Simulation summary

Crystal	Symmetry	Method	Result
ordered CaZr₀.₂₅Ti₀.₇₅SiO₅	P1̄, triclinic	r²SCAN	electron density-of-states effective mass 5.0 m₀; NC (300 K) 2.8e+20 per cm³; energy distance from the lowest conduction band to the next 0.00 eV; effective mass of holes 4.7 m₀; mdh* 6.0 m₀; effective density of states for holes at T = 300 K 3.7e+20 per cm³
Ra₂AcOsO₆	Fm3̄m, cubic	r²SCAN	electron density-of-states effective mass 1.3 m₀; NC (300 K) 3.8e+19 per cm³; splitting between the lowest CB and the next like-spin CB 0.52 eV; effective mass of holes 2.3 m₀; mdh* 3.3 m₀; effective density of states for holes at T = 300 K 1.5e+20 per cm³
FeAmTeO₆	P3̄1c, trigonal	r2SCAN+U	electron density-of-states effective mass 8.0 m₀; NC (300 K) 5.7e+20 per cm³; splitting between the lowest CB and the next like-spin CB 0.00 eV; energy separation to the opposite-spin conduction band minimum 1.60 eV; effective mass of holes 14 m₀; mdh* 9.1 m₀
YAg2IO6	R-3	r²SCAN	electron density-of-states effective mass 0.36 m₀; NC (300 K) 5.4e+18 per cm³; energy distance from the lowest conduction band to the next 2.53 eV; effective mass of holes 3.4 m₀; mdh* 7.9 m₀; effective density of states for holes at T = 300 K 5.6e+20 per cm³
CuIn₅S₈	P4̄2m, tetragonal	r²SCAN	electron density-of-states effective mass 0.19 m₀; NC (300 K) 2.1e+18 per cm³; energy distance from the lowest conduction band to the next 1.44 eV; effective mass of holes 2.7 m₀; mdh* 10 m₀; effective density of states for holes at T = 300 K 8.5e+20 per cm³
Na₃Ag₂SbO₆	C2/m, monoclinic	r²SCAN	electron density-of-states effective mass 15 m₀; NC (300 K) 1.5e+21 per cm³; splitting between the lowest CB and the next like-spin CB 0.05 eV; effective mass of holes 6.3 m₀; mdh* 9.4 m₀; effective density of states for holes at T = 300 K 7.3e+20 per cm³
Na₄Sc₃TcO₈	R3̄m, rhombohedral	r²SCAN	electron density-of-states effective mass 6.1 m₀; NC (300 K) 3.8e+20 per cm³; splitting between the lowest CB and the next like-spin CB 0.06 eV; effective mass of holes 6.1 m₀; mdh* 6.7 m₀; effective density of states for holes at T = 300 K 4.3e+20 per cm³
Sr3O2(SO4)	Cmc21	r²SCAN	electron density-of-states effective mass 0.51 m₀; NC (300 K) 9.1e+18 per cm³; energy distance from the lowest conduction band to the next 1.53 eV; effective mass of holes 2.3 m₀; mdh* 8.7 m₀; effective density of states for holes at T = 300 K 6.4e+20 per cm³
Cs₂RbHoCl₆	P2₁/c, monoclinic	r2SCAN+rVV10	electron density-of-states effective mass 2.8 m₀; NC (300 K) 1.1e+20 per cm³; energy distance from the lowest conduction band to the next 0.00 eV; effective mass of holes 19 m₀; mdh* 15 m₀; effective density of states for holes at T = 300 K 1.5e+21 per cm³
K₃HgZn₂F₉	P3̄m1, trigonal	r²SCAN	electron density-of-states effective mass 0.53 m₀; NC (300 K) 9.7e+18 per cm³; energy distance from the lowest conduction band to the next 3.54 eV; effective mass of holes 1.1 m₀; mdh* 7.5 m₀; effective density of states for holes at T = 300 K 5.2e+20 per cm³
K₄Y₃BiO₈	R3̄m, rhombohedral	r²SCAN	electron density-of-states effective mass 1.5 m₀; NC (300 K) 4.5e+19 per cm³; energy distance from the lowest conduction band to the next 0.70 eV; effective mass of holes 1.8 m₀; mdh* 7.6 m₀; effective density of states for holes at T = 300 K 5.3e+20 per cm³
K₉Fe₂S₇	P2₁3, cubic	r2SCAN+rVV10	electron density-of-states effective mass 16 m₀; NC (300 K) 1.6e+21 per cm³; splitting between the lowest CB and the next like-spin CB 0.00 eV; mdh* 17 m₀; effective density of states for holes at T = 300 K 1.8e+21 per cm³; ΔE to next VB (same spin) 0.00 eV
Ti2RhIrAs2	Pm	r²SCAN	electron density-of-states effective mass 1.4 m₀; NC (300 K) 4e+19 per cm³; energy distance from the lowest conduction band to the next 0.00 eV; effective mass of holes 0.80 m₀; mdh* 2.5 m₀; effective density of states for holes at T = 300 K 1e+20 per cm³
AgCoIrF₆	P3̄1c, trigonal	r2SCAN+U	electron density-of-states effective mass 0.55 m₀; NC (300 K) 1e+19 per cm³; splitting between the lowest CB and the next like-spin CB 0.34 eV; effective mass of holes 7.9 m₀; mdh* 11 m₀; effective density of states for holes at T = 300 K 9.3e+20 per cm³
Ac₂ClF₅	Immm, orthorhombic	r²SCAN	electron density-of-states effective mass 0.52 m₀; NC (300 K) 9.5e+18 per cm³; energy distance from the lowest conduction band to the next 1.24 eV; effective mass of holes 9.8 m₀; mdh* 13 m₀; effective density of states for holes at T = 300 K 1.2e+21 per cm³
Ho(CO₃)(OH)	P2₁2₁2₁, orthorhombic	r²SCAN	electron density-of-states effective mass 11 m₀; NC (300 K) 9e+20 per cm³; energy distance from the lowest conduction band to the next 0.00 eV; effective mass of holes 3.1 m₀; mdh* 4.2 m₀; effective density of states for holes at T = 300 K 2.2e+20 per cm³
CaMnTi(PO4)3	Cc	r2SCAN+U	electron density-of-states effective mass 1.5 m₀; NC (300 K) 4.7e+19 per cm³; splitting between the lowest CB and the next like-spin CB 0.49 eV; energy separation to the opposite-spin conduction band minimum 1.01 eV; effective mass of holes 2.2 m₀; mdh* 1.6 m₀
KCdGeBr₅	C2/c, monoclinic	r2SCAN+rVV10	electron density-of-states effective mass 0.63 m₀; NC (300 K) 1.3e+19 per cm³; energy distance from the lowest conduction band to the next 0.46 eV; effective mass of holes 0.94 m₀; mdh* 2.6 m₀; effective density of states for holes at T = 300 K 1.1e+20 per cm³
Sr₆N₃H₂I	P3̄m1, trigonal	r²SCAN	electron density-of-states effective mass 1.9 m₀; NC (300 K) 6.4e+19 per cm³; energy distance from the lowest conduction band to the next 0.07 eV; effective mass of holes 18 m₀; mdh* 31 m₀; effective density of states for holes at T = 300 K 4.2e+21 per cm³
C₁₉H₁₆ClNO₂	P1̄, triclinic	r2SCAN+rVV10	electron density-of-states effective mass 10 m₀; NC (300 K) 8.2e+20 per cm³; energy distance from the lowest conduction band to the next 0.11 eV; effective mass of holes 9.5 m₀; mdh* 10 m₀; effective density of states for holes at T = 300 K 7.9e+20 per cm³
C₁₄H₁₉NO	P2₁, monoclinic	r2SCAN+rVV10	electron density-of-states effective mass 8.6 m₀; NC (300 K) 6.3e+20 per cm³; energy distance from the lowest conduction band to the next 0.00 eV; effective mass of holes 11 m₀; mdh* 7.7 m₀; effective density of states for holes at T = 300 K 5.4e+20 per cm³
ZnInAlTe₃Se	P1, triclinic	r2SCAN+rVV10	electron density-of-states effective mass 0.45 m₀; NC (300 K) 7.6e+18 per cm³; energy distance from the lowest conduction band to the next 0.42 eV; effective mass of holes 0.50 m₀; mdh* 1.3 m₀; effective density of states for holes at T = 300 K 3.6e+19 per cm³
C₁₅H₁₀Cl₂O₂	P1̄, triclinic	r2SCAN+rVV10	electron density-of-states effective mass 3.3 m₀; NC (300 K) 1.5e+20 per cm³; energy distance from the lowest conduction band to the next 0.36 eV; effective mass of holes 3.5 m₀; mdh* 4.7 m₀; effective density of states for holes at T = 300 K 2.5e+20 per cm³
CuFeO3	R-3	r2SCAN+U	electron density-of-states effective mass 5.5 m₀; NC (300 K) 3.3e+20 per cm³; splitting between the lowest CB and the next like-spin CB 0.00 eV; energy separation to the opposite-spin conduction band minimum 1.32 eV; effective mass of holes 1.9 m₀; mdh* 4.6 m₀
C₆H₄N₂O₂S₃	P2₁/c, monoclinic	r2SCAN+rVV10	electron density-of-states effective mass 8.3 m₀; NC (300 K) 6e+20 per cm³; energy distance from the lowest conduction band to the next 0.00 eV; effective mass of holes 6.2 m₀; mdh* 7.9 m₀; effective density of states for holes at T = 300 K 5.5e+20 per cm³
C₁₄H₁₇N₃	P1̄, triclinic	r2SCAN+rVV10	electron density-of-states effective mass 7.3 m₀; NC (300 K) 4.9e+20 per cm³; energy distance from the lowest conduction band to the next 0.06 eV; effective mass of holes 14 m₀; mdh* 6.9 m₀; effective density of states for holes at T = 300 K 4.6e+20 per cm³
K₄TeO₅	I4, tetragonal	r²SCAN	electron density-of-states effective mass 0.61 m₀; NC (300 K) 1.2e+19 per cm³; energy distance from the lowest conduction band to the next 3.46 eV; mdh* 29 m₀; effective density of states for holes at T = 300 K 3.9e+21 per cm³; energy offset between the first and second valence bands 0.66 eV
NaMnInF6	P42nm	r2SCAN+U	electron density-of-states effective mass 0.58 m₀; NC (300 K) 1.1e+19 per cm³; splitting between the lowest CB and the next like-spin CB 1.18 eV; effective mass of holes 30 m₀; mdh* 21 m₀; effective density of states for holes at T = 300 K 2.3e+21 per cm³
gamma-copper(II) molybdate	P1̄, triclinic	r²SCAN	electron density-of-states effective mass 8.2 m₀; NC (300 K) 5.9e+20 per cm³; splitting between the lowest CB and the next like-spin CB 0.24 eV; effective mass of holes 25 m₀; mdh* 17 m₀; effective density of states for holes at T = 300 K 1.8e+21 per cm³
K₂SrBe₂F₈	R3̄m, rhombohedral	r²SCAN	electron density-of-states effective mass 0.57 m₀; NC (300 K) 1.1e+19 per cm³; energy distance from the lowest conduction band to the next 1.90 eV; effective mass of holes 16 m₀; mdh* 18 m₀; effective density of states for holes at T = 300 K 2e+21 per cm³
C₁₂H₃₂CaO₁₉	C2, monoclinic	r2SCAN+rVV10	electron density-of-states effective mass 6.3 m₀; NC (300 K) 4e+20 per cm³; energy distance from the lowest conduction band to the next 0.09 eV; effective mass of holes 13 m₀; mdh* 15 m₀; effective density of states for holes at T = 300 K 1.5e+21 per cm³
C10H11BrN4	P-1	r2SCAN+rVV10	electron density-of-states effective mass 6.4 m₀; NC (300 K) 4.1e+20 per cm³; energy distance from the lowest conduction band to the next 0.13 eV; effective mass of holes 6.2 m₀; mdh* 8.5 m₀; effective density of states for holes at T = 300 K 6.2e+20 per cm³